With GGA-PBE, we obtain for a (112̄0) slab of ZnHg₂S₂Se in P3m1, #156 (slab thickness = 4.2 Å) a ⟨dNN⟩ of 2.416 Å, a slab thickness d between the centres of the outermost atoms of 2.773 Å and a minimum nearest-neighbour distance of 2.268 Å. Calculations on a (100) slab of MoNb in Cmmm, #65 (slab thickness = 6.5 Å) with GGA-PBE yield a ⟨dNN⟩ of 2.647 Å, a slab thickness d between the centres of the outermost atoms of 4.754 Å and a minimum nearest-neighbour distance of 2.625 Å. With GGA-PBE, we obtain for a (001) slab of TiGe₂O₆ in C2, #5 (slab thickness = 17.6 Å) a ⟨dNN⟩ of 1.766 Å, a slab thickness d between the centres of the outermost atoms of 14.87 Å and a minimum nearest-neighbour distance of 1.753 Å. Calculations on a (100) slab of NiPtGe₂ in Pmn2₁, #31 (slab thickness = 3.6 Å) with GGA-PBEsol yield a ⟨dNN⟩ of 2.458 Å, a slab thickness d between the centres of the outermost atoms of 2.783 Å and a minimum nearest-neighbour distance of 2.458 Å. Calculations on the (110) surface of WGeSi in I4mm (11.5 Å film) with GGA-PBEsol yield a ⟨dNN⟩ of 2.554 Å, a slab thickness d between the centres of the outermost atoms of 9.558 Å and a minimum nearest-neighbour distance of 2.484 Å. With GGA-PBE, we obtain for a (001) slab of Fe in Fd3̄m, #227 (slab thickness = 4.4 Å) a ⟨dNN⟩ of 2.341 Å, a slab thickness d between the centres of the outermost atoms of 3.347 Å and a minimum nearest-neighbour distance of 2.202 Å. With GGA-PBE, we obtain for a two-dimensional (2D) nanosheet of BiSb₃Se₄Te₂ a ⟨dNN⟩ of 2.849 Å, a geometric thickness (center to center of the outermost atoms) of 7.250 Å, a lattice parameter along the a axis of 4.170 Å, a lattice parameter b of 7.248 Å, a mean bond length at the Bi site for 6-fold coordination of 3.068 Å and a mean bond length at the Sb site for 6-fold coordination of 3.009 Å. Calculations on a (112̄0) slab of Bi₂Pt₂ScLu in R3m, #160 (slab thickness = 9.3 Å) with GGA-PBE yield a ⟨dNN⟩ of 2.759 Å, a slab thickness d between the centres of the outermost atoms of 7.595 Å and a minimum nearest-neighbour distance of 2.591 Å.